one H trapped in an O vacancy in amorphous InGaZnO4 (averaged across sites) was studied in r²SCAN + transition-state theory (remark: a learned potential made the glass; not checked against measurements; in r2SCAN it would probably ionise first at some sites), where its log₁₀ Γ (Γ in s⁻¹), minimum-barrier hop from metal-bonded H to hydroxyl, charge +1, T = 100 °C equals -2.7, its log₁₀ Γ (Γ in s⁻¹), minimum-barrier hop from metal-bonded H to hydroxyl, charge +1, T = 250 °C equals 1.8 and its log₁₀ Γ (Γ in s⁻¹), minimum-barrier hop from metal-bonded H to hydroxyl, charge +1, T = 400 °C equals 4.4. Within DD-PBE0 + transition-state theory with r²SCAN prefactors, an O vacancy holding one H in amorphous In-Ga oxide (In:Ga = 1:5) (mean over sites) (remark: a learned potential made the glass; not checked against measurements) is found to have a common logarithm of the jump frequency in s⁻¹ for the lowest-barrier H migration step among metal cations, charge state +1, at 100 °C of -7.0, a common logarithm of the jump frequency in s⁻¹ for the lowest-barrier H migration step among metal cations, charge state +1, at 250 °C of -1.2 and a common logarithm of the jump frequency in s⁻¹ for the lowest-barrier H migration step among metal cations, charge state +1, at 400 °C of 2.0. hydrogen interstitial (H_i) in amorphous In-Ga oxide with In:Ga = 1:2 (averaged across sites) was studied in r²SCAN + transition-state theory (remark: a learned potential made the glass; not checked against measurements; in r2SCAN it would probably ionise first at some sites), where its common logarithm of the jump frequency in s⁻¹ for the lowest-barrier H migration step among metal cations, charge state -1, at 100 °C equals 1.0, its common logarithm of the jump frequency in s⁻¹ for the lowest-barrier H migration step among metal cations, charge state -1, at 250 °C equals 4.4 and its common logarithm of the jump frequency in s⁻¹ for the lowest-barrier H migration step among metal cations, charge state -1, at 400 °C equals 6.3. Within HISS + transition-state theory with r²SCAN prefactors, a substitutional H on an O site in amorphous gallium zinc oxide (Ga/Zn = 2/1) (averaged across sites) (remark: a learned potential made the glass; not checked against measurements) is found to have a log₁₀ Γ (Γ in s⁻¹), minimum-barrier hop from metal-bonded H to hydroxyl, charge +1, T = 100 °C of -7.1, a log₁₀ Γ (Γ in s⁻¹), minimum-barrier hop from metal-bonded H to hydroxyl, charge +1, T = 250 °C of -1.4 and a log₁₀ Γ (Γ in s⁻¹), minimum-barrier hop from metal-bonded H to hydroxyl, charge +1, T = 400 °C of 1.9.